Computed values

r²SCAN ΔSCF gives the S–vacancy pair (V_C–S_C) in diamond (carbon) (charge -2, atom: S with 6 C at 2.00 Å, part of the defect) (remark: such values missed their lab check, which had only other elements; one k-point can split like atoms by about 0.3 eV) a core-level S 2p binding-energy shift (relative to S on C's site at charge +2) of -7.92 eV, an initial-state part of the S 2p shift (relative to S on C's site at charge +2) of -7.71 eV and a final-state (screening) part of the S 2p shift (relative to S on C's site at charge +2) of -0.21 eV. HSE06 ΔSCF on r²SCAN geometries predicts that S on N's site next to Zn on Al's site in wurtzite AlN (space group P63mc) (charge 0, atom: S with 3 Al at 2.18 to 2.23 Å and 1 Zn at 2.25 Å, part of the defect) (remark: such values missed their lab check, which had only other elements) has a core-level S 2p binding-energy shift (relative to S on N's site at charge +1) of -0.85 eV. HSE06 ΔSCF on r²SCAN geometries predicts that a S substitutional on O neighboring a Mg substitutional on Hf (S_O–Mg_Hf) in monoclinic hafnium(IV) oxide (space group P2₁/c) (charge 0, on the O site with 3 Hf at 2.04 to 2.14 Å, atom: S with 1 O at 1.70 Å, 3 Hf at 2.50 to 2.65 Å and 1 Mg at 2.66 Å, part of the defect) (remark: such values missed their lab check, which had only other elements) has a core-level S 2p binding-energy shift (relative to S on O's site at charge 0) of 2.60 eV. r²SCAN ΔSCF predicts that a Zn substitutional on Ga neighboring a S substitutional on O (Zn_Ga–S_O) in β-gallium sesquioxide (charge +1, on the O site with 3 Ga at 1.84 to 1.94 Å and the Ga site with 6 O at 1.94 to 2.07 Å, atom: S with 1 O at 1.71 Å, 2 Ga at 2.24 to 2.38 Å and 1 Zn at 2.65 Å, part of the defect) (remark: such values missed their lab check, which had only other elements) has a core-level S 2p binding-energy shift (relative to S on O's site at charge 0) of 2.54 eV, an initial-state part of the S 2p shift (relative to S on O's site at charge 0) of 2.48 eV and a final-state (screening) part of the S 2p shift (relative to S on O's site at charge 0) of 0.06 eV. PBEsol ΔSCF on r²SCAN geometries gives S on As's site next to Zn on Ga's site in CuAu-I ordered InGaAs2 (space group P-4m2) (In and Ga in alternate (001) planes (the real alloy is mostly random), charge 0, atom: S with 1 Ga at 2.45 Å, 1 Zn at 2.58 Å and 2 In at 2.62 Å, part of the defect) (remark: such values missed their lab check, which had only other elements; one k-point can split like atoms by about 0.3 eV) a core-level S 2p binding-energy shift (relative to S on As's site at charge +1) of -0.33 eV. PBEsol ΔSCF on r²SCAN geometries predicts that a P substitutional on S neighboring a Nb substitutional on Mo (P_S–Nb_Mo) in 2H-moly disulfide (2H polytype, at the measured lattice, charge 0, atom: S with 2 Mo at 2.40 Å and 1 Nb at 2.45 Å, 2.5 Å from the defect) (remark: such values missed their lab check, which had only other elements) has a core-level S 2p binding-energy shift (relative to the perfect crystal) of -0.51 eV.